DFT results

Pb₄CdSTe₄ (space group R3̄m, No. 166), biaxially strained by -1.6% in the (0001) plane; r2SCAN; strain energy 3.568 meV per atom; average in-plane stress (σxx + σyy)/2 (tensile > 0) -1.144 GPa